Computed values

Rb2Al2Si3O10 [Fdd2] by r²SCAN => bulk over shear modulus 1.31, longitudinal sound speed 4.53 km/s, transverse sound speed 2.79 km/s, mean sound speed 3.08 km/s, Debye temperature 368 K, minimum lattice thermal conductivity 0.91 W/(m K)
Hf2Ti3Bi2 [C2/m, monoclinic] by r²SCAN (remark: metallic, and in good metals electrons carry most of the heat) => bulk over shear modulus 1.95, longitudinal sound speed 3.99 km/s, transverse sound speed 2.20 km/s, mean sound speed 2.45 km/s, Debye temperature 263 K, minimum lattice thermal conductivity 0.61 W/(m K)
Rb5Cd2Tl11 [Amm2, orthorhombic] by r²SCAN (remark: metallic, and in good metals electrons carry most of the heat) => bulk over shear modulus 1.93, longitudinal sound speed 1.82 km/s, transverse sound speed 1.01 km/s, mean sound speed 1.12 km/s, Debye temperature 100 K, minimum lattice thermal conductivity 0.19 W/(m K)
Hg3S2F2 [I2_13, cubic] by r²SCAN => bulk over shear modulus 3.83, longitudinal sound speed 2.50 km/s, transverse sound speed 1.10 km/s, mean sound speed 1.24 km/s, Debye temperature 137 K, minimum lattice thermal conductivity 0.36 W/(m K)